DFT results

Si3H (P-3m1) by WC -> computed smallest valence-to-conduction band gap at the same k-point 1.283 eV